* V_O near the orthorhombic Hf₀.₅Zr₀.₅O₂(100)/amorphous SiO₂ interface, at a depth of 0.3 Å in orthorhombic Hf₀.₅Zr₀.₅O₂, measured from interface 1: HSE06 (remark: one site in one model; a metastable level; this method missed its lab check) transition level above valence band of orthorhombic Hf0.5Zr0.5O2 (+2/+1) 4.64 eV, transition level above valence band of orthorhombic Hf0.5Zr0.5O2 (+1/0) 3.07 eV
* V_O near the orthorhombic Hf₀.₅Zr₀.₅O₂(100)/amorphous Al₂O₃ interface, d = 0.0 Å from interface 1 into a-Al₂O₃, first shell 2 Al / 1 Hf / 1 Zr: HSE06 (remark: one site in one model; the glass itself may hold the carrier; this method missed its lab check) transition level above valence band of orthorhombic Hf0.5Zr0.5O2 (0/-1) 5.29 eV, transition level below conduction band of orthorhombic Hf0.5Zr0.5O2 (0/-1) 0.27 eV, transition level above valence band of amorphous Al2O3 (0/-1) 4.96 eV, transition level below conduction band of amorphous Al2O3 (0/-1) 0.48 eV